According to r²SCAN ΔSCF on r²SCAN+rVV10 geometries, a surface Hf atom (bonded to 6 O, and to N of the adsorbate; 3.2 Å below the adsorbate-free surface's top heavy atom) beside intact adsorbed tBuNH2 on am-HfO2 with a surface OH concentration of 6.7 per nm² (coverage 0.84 per nm²) (remark: its lab check passed, but had no case like this; one small patch, and a learned potential made the glass; its calibration, in a metal, may not carry over; less sure for a transition metal in a compound) has a Hf 4f7/2 core ionization energy (relative to the vacuum level of the surface with no adsorbate, calibrated using one experimental peak) of 20.74 eV.